Simulation summary

Calculations on ordered SrZr0.5Ti0.5O3 in P4mm, #99 (at a pressure of 2 GPa) with PW91+U (remark: doubtful) yield a mh* (harmonic average over directions) of 1.305 m_e.